Simulation summary

At the DFT-r2SCAN level, a (11-20) slab of Ti2GaN (titanium gallium nitride) (R3m) (film thickness 8.9 Å) shows a mean nearest-neighbour (NN) spacing of 2.177 Å, a slab thickness between the outermost nuclei of 7.370 Å and a minimum nearest-neighbour distance of 1.924 Å.

At the DFT-r2SCAN level, the (11-20) surface of CaCu2Al (R3m) (8.3 Å film) shows a mean nearest-neighbour (NN) spacing of 2.555 Å, a slab thickness between the outermost nuclei of 6.534 Å and a minimum nearest-neighbour distance of 2.406 Å.

At the DFT-r2SCAN level, the (110) surface of Nb8W (I4/mmm) (6.9 Å film) shows a mean nearest-neighbour (NN) spacing of 2.791 Å, a slab thickness between the outermost nuclei of 4.549 Å and a minimum nearest-neighbour distance of 2.767 Å.

At the DFT-PBEsol level, a (0 1 0) slab of Co-Ni compound Co4Ni (Immm) (film thickness 3.5 Å) shows a mean nearest-neighbour (NN) spacing of 2.353 Å, a slab thickness between the outermost nuclei of 1.761 Å and a minimum nearest-neighbour distance of 2.348 Å.

At the DFT-r2SCAN level, the MoSi2-type Ti2Pd (1 0 1) surface (film thickness 14.7 Å) shows a mean nearest-neighbour (NN) spacing of 2.683 Å, a slab thickness between the outermost nuclei of 13.50 Å and a minimum nearest-neighbour distance of 2.651 Å.

According to DFT-r2SCAN, a (1 1 0) slab of Mg-Sc-Rh compound Mg3Sc4Rh (P4/mmm) (film thickness 11.5 Å) has a mean nearest-neighbour (NN) spacing of 2.952 Å, a slab thickness between the outermost nuclei of 9.279 Å and a minimum nearest-neighbour distance of 2.577 Å.

According to DFT-r2SCAN, a (0 0 1) slab of Y2HfO5 (yttrium hafnium oxide) (Cmcm) (film thickness 5.4 Å) has a mean nearest-neighbour (NN) spacing of 2.066 Å, a slab thickness between the outermost nuclei of 3.539 Å and a minimum nearest-neighbour distance of 1.977 Å.

According to DFT-r2SCAN, the (100) surface of Hf2PdGe2 (P4/mbm) (6.5 Å film) has a mean nearest-neighbour (NN) spacing of 2.603 Å, a slab thickness between the outermost nuclei of 5.519 Å and a minimum nearest-neighbour distance of 2.482 Å.